First-principles data

Task: estimate the PBE result for Li2Pt7Pd7 (Cm) (+0.8% (010) biaxial strain).
Answer: longest distance from Li to its first shell of neighbours 2.827 Å and strain normal to the (010) plane -0.633 %